DFT results

Compound, Space group, Case, Functional, Remark, Result
non-crystalline Ga-Zn oxide of metal composition Ga:Zn = 2:1, -, "Ga atom (bonded to 5 O; 3.59 Å from the defect) at an O vacancy holding one H (charge -1; as H on metal; the missing O was bonded to 2 Ga and 1 Zn; nearest metals Ga at 1.6 Å, Zn at 1.8 Å, Ga at 3.1 Å, Zn at 3.4 Å and Ga at 3.5 Å)", LAK on r2SCAN geometries, such values missed their lab check; a learned potential made the glass; metals trap two of the electrons, nuclear quadrupole coupling constant C_Q of ⁷¹Ga 12.7 MHz
α-Al2O3, #167, "Re_{Al} center, charge +1, spin 3/2, about C3 symmetry, nucleus: O with 3 Al at 1.88 to 2.07 Å and 1 Re at 2.02 Å, 2.02 Å from the atom with the most spin, mean of 3 alike", DD-PBE0 on HSE06 geometries, -, isotropic hyperfine interaction with the oxygen-17 nucleus -1.43 MHz; anisotropic ¹⁷O hyperfine coupling constant b (A∥ = a + 2b) 2.21 MHz; ¹⁷O nuclear quadrupole coupling e²Qq/h 2.86 MHz; local spin population from Voronoi analysis 0.079 electrons
a-Si3N4 with NH2 and NH surface densities of 4.3 and 4.3 nm⁻², -, "band of the antisymmetric N-H stretch of weakly hydrogen-bonded NH2 bonded to Si (mixed with the symmetric N-H stretch of hydrogen-bonded NH2 bonded to Si; one mode per cell) at the reacting site before the step N-H* + SiMe3(NMe2) → N-SiMe3* + HNMe2, 1.2 nm² supercell", rev-vdW-DF2, "one small patch, and a learned potential made the glass", average interatomic distance in the bonds that stretch 1.026 angstrom
Rh(CH2CHCHCH2)(a) → Rh(a) + CH2CHCHCH2(a) on the (100) face of rhodium, -, -, optB88-vdW//rev-vdW-DF2, this method puts whole depositions too far uphill, "reaction energy relative to isolated adsorbed species, without coadsorbate interactions -0.15 eV"
zinc blende Zn0.67Mg0.33O with S on 8.33% of the anion sites, -, "σ = 0, single SQS configuration, Zn32Mg16O44S4", r2SCAN+rVV10, -, effective coordination of S atoms 4.0; mean bond distance of S to its bonded neighbours 2.261 angstrom
cubic ZnTe, #216, "N_{Te}–Al_{Zn} complex, charge 0, C3v symmetry, local vibrational mode: the highest of 4 found about its light atoms, shared by the defect's Al and N", PBEsol at r2SCAN's lattice, further local modes may be missing, "harmonic vibrational frequency (64-site supercell, single k-point) 622 cm⁻¹"
the aqueous cleavage of the Si-As bond of SiF3-AsH2 (a cluster model of arsenic-doped silicon) by water, -, "3 further explicit waters, in pure water, associative path", PBE0-D3(BJ)/SMD//B3LYP-D4, "this method missed its lab check; in ωB97M-V/SMD it lies below a neighboring minimum, so is no barrier from that side", "free energy of the Si–O bond-forming transition state TS1 relative to the isolated reactants at 25 °C 30.7 kJ/mol; G_rel of the 2nd TS (H transfer, 25 °C, reference: reactants at infinite separation) 14.8 kJ/mol"
OH-terminated β-Ga2O3(010) with 5.8 terminal OH/nm² plus 5.8 bridging OH/nm², -, "reaction O-H* + HfCl4 → O-HfCl3* + HCl (first ligand exchange), surface cell area 1.37 nm²", rev-vdW-DF2//r2SCAN+rVV10, "r2SCAN+rVV10 missed its lab check on barriers; a higher saddle may lie on the way; the path ends above the lowest product, and the step's own rise may be far lower", overall kinetic barrier for reaction and desorption (largest cumulative climb between any state and a later one) 1.63 eV